Calculated properties

* Zr4TaZn5 [#123]: r2SCAN heat of formation -0.22 eV per atom
* Ca5Ag2Bi [#140]: r2SCAN calculated band-gap energy (incl. SOC) 0.00 eV
* CaLa2PtO6 [P21/c]: r2SCAN ratio of bulk to shear moduli (K/G) 2.61, speed of sound (longitudinal) 5.59 km/s, shear-wave speed cs 2.81 km/s, average acoustic velocity 3.16 km/s, TD 392 K, amorphous limit of the lattice thermal conductivity 1.1 W/m-K
* β-Mn-type Mo3Re2C: r2SCAN plasma frequency ωp 2.10 eV, Fermi velocity vF (rms) 1.73 ×10⁵ m/s, λ × ρ0 21.0 ×10⁻¹⁶ Ω m²